DFT results

ferroelectric tin hexathiohypodiphosphate by r2SCAN, of the electrons alone, at long wavelengths => refr. index 2.554, linear birefringence 0.169; vs observed: refractive index 2.8 (single crystal, at 1313 nm)